Calculated properties

| compound | symmetry | case | theory | closest Br-Al contact [Å] | closest Br-Cu contact [Å] | off-centre distance of bromine from the closest ideal aluminum site (vacated) [Å] |
|---|---|---|---|---|---|---|
| CuAl2 | I4/mcm | interstitial bromine atom (Br_i), most stable site, Br next to 4 Al and 4 Cu, host Al displaced off the lattice sites | r²SCAN | 2.44 | 3.13 | 1.81 |